{"compound": "Hf2Pt2InAs", "space_group": "I-42d", "system": "gap: HSE06, wavelength: 365, period: 100, width: 30, height: 150", "method": "an index that was given by hand", "remark": "with an index that was given by hand", "wire grid polariser transmission at 365 nm [%]": 58, "n_film(365 nm)": 4.02, "Im(ñ) of the film at 365 nm": 2.49}